Simulation summary

SevenNet-0 (machine-learned potential) run on Ca2Cu2BiSb (P-4m2) finished: bulk elastic modulus = 48 GPa
PET-OMat-S (machine-learned potential) run on Ag4 Ca1 Mg1 S8 Si2 (Amm2) finished: bulk elastic modulus = 54 GPa
DFT (PBEsol) run on As1 Cs1 K2 O4 (I-42m) finished: bulk elastic modulus = 34 GPa
PET-OMat-S (machine-learned potential) run on Ba2SrFeO6 (Fm-3m) finished: bulk elastic modulus = 98 GPa